{"compound": "a Ge dangling bond (backed by three O) near the interface of nitrided GeO2 on Ge(001)", "system": "5.1 Å into the amorphous GeO2 from interface 1, total charge 0, reaction: Ge• + H2O → Ge-OH + H", "method": "r²SCAN", "remark": "one path at one site in one model; the released atom ends up bonded, not free; not checked against measurements", "energy of the initial state with respect to the neutral dangling bond plus free H2O [eV]": -0.38, "apparent reaction barrier measured from the isolated neutral dangling bond and gaseous H2O [eV]": 1.23, "final-state energy relative to the isolated neutral dangling bond and gas-phase H2O [eV]": -0.27}
{"compound": "wurtzite AlN", "space_group": "P63mc", "system": "O on N's site next to Sc on Al's site, in its lowest form at each charge", "method": "r²SCAN", "remark": "not checked against measurements", "E(0/-) - E_VBM [eV]": 4.68, "pressure coefficient of the (0/-1) charge transition level with respect to the valence band edge [meV/GPa]": 30, "∂(E_CBM − ε(0/-1))/∂P [meV/GPa]": 12}
{"compound": "indium zinc oxide (amorphous, 1 In per 2 Zn)", "system": "Zn atom (bonded to 3 O; to 4 O without the defect; 2.22 Å from the defect) at interstitial H (charge -1; as a hydroxyl; nearest metals Zn at 2.2 Å, Zn at 2.4 Å, Zn at 2.5 Å, Zn at 2.5 Å and Zn at 2.6 Å)", "method": "r²SCAN", "remark": "such values missed their lab check; a learned potential made the glass; it may ionize in a larger cell; metals trap two of the electrons, and in HSE06 such forms are almost never as stable as charge +1; includes a lasting rearrangement of the glass", "nuclear quadrupole coupling constant C_Q of ⁶⁷Zn [MHz]": 46.3, "quadrupolar asymmetry parameter ηQ": 0.41}
{"compound": "β-Si3N4(0001) with surface densities of 6.0 nm⁻² for NH2 and 6.0 nm⁻² for NH", "system": "band of the Ru-C stretch of CH bonded to two C and Ru (mixed with the Ru-C stretch of C bonded to three C and Ru; one mode per cell) at the reacting site after the step N-H* + Ru(EtCp)(dmpd) → N-Ru(EtCp)* + Hdmpd (dmpd = 2,4-dimethylpentadienyl), cell area 1.5 nm²", "method": "GGA-PBEsol", "remark": "such values missed their lab check in r2SCAN+rVV10; the product may have lower forms; less sure, as it couples to atoms that were held", "harmonic vibrational wavenumber ν̃ [cm⁻¹]": 468}